Formula	Case	Theory	Remark	Molecular layer thickness, taken as the vertical distance from the uncoated surface's top atom to the layer's top atom, H not counted [Å]
bare Pt(111)	ordered monolayer of the thiol C10H5F17S (R-SH → RS* + ½ H2, R = 1H,1H,2H,2H-perfluorodecyl), 3 molecules per nm², 1 per cell	rev-vdW-DF2	this kind of calculation missed its lab check	12.0
clean W(110)	ordered monolayer of the phosphonic acid C11H26NO3P (R-PO(OH)2 → RPO3H* + ½ H2, R = 11-aminoundecyl), 4.72 molecules per nm², 1 per cell	rev-vdW-DF2	this kind of calculation missed its lab check	15.8